{"compound": "Al5Sb3Se3", "space_group": "Pmm2, #25", "method": "r2SCAN+SOC", "volume per atom [Å³/atom]": 28}
{"compound": "HfMoWC2", "space_group": "R3m", "method": "DFT-LDA", "calculated energy gap [eV]": 0.0}
{"compound": "ScCuGa2", "space_group": "R-3m", "method": "GGA-PBEsol", "product of resistivity and electron mean free path, averaged over directions [10⁻¹⁶ Ω m²]": 12.47, "product of resistivity and electron mean free path in the ab plane [10⁻¹⁶ Ω m²]": 11.88, "c-axis resistivity–mean free path product [10⁻¹⁶ Ω m²]": 13.85, "Hill-averaged Poisson ratio": 0.275, "isotropic aggregate V_P [km s⁻¹]": 5.027, "S-wave velocity of the polycrystalline material [km s⁻¹]": 2.802}
{"compound": "Cd2SnSiAs4", "space_group": "I-42m", "method": "SG4", "calculated energy gap [eV]": 0.0}
{"compound": "Zr2SiGeO8", "space_group": "I-4m2, #119", "system": "(110)-plane biaxial strain: +1%", "method": "HSE", "calculated smallest valence-to-conduction band gap at the same k-point [eV]": 6.650}
{"compound": "Sb2O2S", "space_group": "C2/c, #15", "method": "PBE0", "calculated energy gap [eV]": 2.3}
{"compound": "Cd3Pt4Ag", "space_group": "I4/mmm, #139", "method": "r²SCAN", "theoretical density [g cm⁻³]": 15.16, "mean nearest-neighbor separation [Å]": 2.840, "lattice constant a [Å]": 4.147, "unit-cell edge length c [Å]": 15.60, "mean bond length between the Ag site and its 12 nearest neighbours [Å]": 2.879}
{"compound": "Cd3In2GaP3Se3", "space_group": "Cm, #8", "system": "3 GPa", "method": "HISS+SOC", "remark": "without LO-TO splitting", "highest Γ-point phonon frequency [cm⁻¹]": 386}
{"compound": "MgTiIrRh", "space_group": "F-43m, #216", "method": "HISS", "isotropic aggregate V_P [km s⁻¹]": 6.079, "S-wave velocity of the polycrystalline material [km s⁻¹]": 3.553, "Debye characteristic temperature from elastic data [K]": 484.5}
{"compound": "MnPtH6", "space_group": "R-3, #148", "method": "GGA-PBEsol", "VRH shear modulus G [GPa]": 18.55, "modulus of elasticity (Hill average) [GPa]": 48.24, "elastic tensor component C11 [GPa]": 69.04, "elastic tensor component C12 [GPa]": 18.64, "elastic tensor component C13 [GPa]": 24.06, "elastic tensor component C33 [GPa]": 95.81}
{"compound": "RbLiTeF6", "space_group": "P312, #149", "method": "GGA-PBEsol", "average electron effective mass [m0]": 1.28}
{"compound": "magnesium acetylide", "space_group": "C2/m, #12", "method": "r²SCAN", "lowest zone-centre optic mode frequency (negative when imaginary) [cm⁻¹]": 153.0, "orientationally averaged electronic relative permittivity ε_r,∞": 4.194, "long-wavelength index of refraction (isotropic average)": 2.048}